With DFT-PBEsol, we obtain for ordered Ga$_{0.75}$Al$_{0.25}$N (I$\bar{4}$2m) (remark: without LO-TO splitting) a highest zone-center phonon frequency of 701 cm-1.